Simulation summary

1. ZrTiN2 [R-3m]: GGA-PBE density of states within about 0.2 eV of the Fermi energy 0.373 states/eV per atom
2. VCoSi [F-43m]: GGA-PBEsol hole effective mass m_h* harmonically averaged over directions 0.689 m_0
3. Au2O3 (auric oxide) [Fdd2]: HSE06@PBE calculated band-gap energy 2.50 eV
4. Ta3NbS8 [P-3m1]: rVV10 ΔE_f -1.14 eV/atom
5. Pb3CdSe2Te2 [R-3m], neutral Te-on-Se antisite, 32-atom cell: GGA-PBEsol calculated largest energy gap near the Fermi level 0.411 eV, calculated HOMO-LUMO energy gap ΔE_HL 0.411 eV
6. α-stannous oxide: vdW-DF (remark: doubtful: it relaxed to a cell whose proportions differ from the given one's by over 8%) calculated band-gap energy 1.20 eV [experimental value: band gap = 0.7 eV (indirect, approximate)]
7. Sr2ZrRuO6 [P4/mmm]: DFT-LDA calculated band-gap energy 0.00 eV
8. (11-20) CdAl2HfO6 surface [P-3m1], 5.1 Å thick film: GGA-PBE mean nearest-neighbour (NN) spacing 1.865 Å, film thickness t from the outermost nuclear positions 3.960 Å, minimum distance between any two atoms 1.726 Å
9. Al5Ga3PAs7 [Cm]: GFN1-xTB (tight binding) mean atomic volume 22.4 A^3/atom
10. KRbAu2 [Fm-3m], (110) surface, 8.7 Å film: PET-MAD-S 1.6 (machine-learned potential) specific surface energy 0.24 J m-2
11. 2H-tungsten diselenide, bismuth-on-selenium substitution, 1/16 substitution: rVV10 (remark: doubtful: it includes the strain energy of another functional's geometry) substitutional energy 2.37 eV
12. IrSn2 [Fm-3m], Al substituting for Sn, 1 in 16: GGA-PBEsol a-axis lattice constant 6.318 Å, mean distance between the dopant and its 4 nearest neighbours 2.687 Å, relative change in volume per atom -1.395 %